According to PBEsol, PtGaGe (F-43m) (remark: without LO-TO splitting) has a highest optical phonon frequency at Γ of 165 cm^-1.

According to PBEsol, TaW6 (R-3) (remark: without LO-TO splitting) has a highest optical phonon frequency at Γ of 205 cm^-1.

According to PET-MAD-S 1.6 (machine-learned potential), Ir4CuAl5 (P4/mmm) (remark: without LO-TO splitting) has a highest optical phonon frequency at Γ of 423 cm^-1.

According to PBEsol, Fe7Pt6 (R-3m) (remark: without LO-TO splitting) has a highest optical phonon frequency at Γ of 361 cm^-1.

According to PET-OMat-S (machine-learned potential), Mg3Se2Te (Cc) (remark: without LO-TO splitting) has a highest optical phonon frequency at Γ of 283 cm^-1.

According to PBEsol, BaPdCuGa2 (P4/nmm) (remark: without LO-TO splitting) has a highest optical phonon frequency at Γ of 202 cm^-1.

According to PBEsol, ordered Hf0.2Ti0.8C (I4/mmm) (remark: without LO-TO splitting) has a highest optical phonon frequency at Γ of 682 cm^-1.

At the PBEsol level, CoNiInSb (P21) (remark: without LO-TO splitting) shows a highest optical phonon frequency at Γ of 228 cm^-1.

At the PET-OMAD-S (machine-learned potential) level, CaAuBiSe3 (P21/m) (remark: without LO-TO splitting) shows a highest optical phonon frequency at Γ of 189 cm^-1.

At the PBEsol level, ScZr4N4 (I4/m) (remark: without LO-TO splitting) shows a highest optical phonon frequency at Γ of 545 cm^-1.

At the EAM (force field) level, Ti4Mo3 (C2/m) (remark: without LO-TO splitting) shows a highest optical phonon frequency at Γ of 311 cm^-1.

At the SevenNet-0 (machine-learned potential) level, HgZn2S3 (R3m) (remark: without LO-TO splitting) shows a highest optical phonon frequency at Γ of 300 cm^-1.

At the PBEsol level, Hf2NbGe (P4/mmm) (remark: without LO-TO splitting) shows a highest optical phonon frequency at Γ of 196 cm^-1.

According to SevenNet-0 (machine-learned potential), Ir2O2F3 (C2/c) (remark: without LO-TO splitting) has a highest optical phonon frequency at Γ of 678 cm^-1.

According to PET-OMAD-S (machine-learned potential), LaBiTe (Pnma) (remark: without LO-TO splitting) has a highest optical phonon frequency at Γ of 131 cm^-1.

According to PBEsol, Ba4AgGe (C2/c) (remark: without LO-TO splitting) has a highest optical phonon frequency at Γ of 112 cm^-1.